DFT results

Compound	Symmetry	Method	Result
Ba2RuH6	Fm-3m	r2SCAN	r²SCAN bandgap excluding SOC 2.15 eV
VCr3Ir4	No. 139	r2SCAN	relative change in magnetic moment per unit volumetric strain, (dM/M)/(dV/V) 1.64; hydrostatic bulk modulus 237 GPa
Bi2CrSe4	No. 12	r2SCAN+rVV10	magnitude of the Cr spin magnetic moment with spin-orbit coupling 3.42 Bohr magnetons; net spin magnetisation including spin-orbit coupling 3.87 μB per formula unit
LaAuN	No. 139	r2SCAN	energy above the convex hull 42 meV per atom; energy of cohesion 5.06 eV per atom; ρ 9.31 g/cm3; E_form (SOC) -1.004 eV per atom